[PBEsol+D3(BJ)] triclinic ordered Si0.25Ge0.75SSe in P1 (remark: doubtful: it includes the strain energy of another functional's geometry): enthalpy of mixing ΔH_mix from the Cc end members GeSSe and SiSSe = -1.822 meV per atom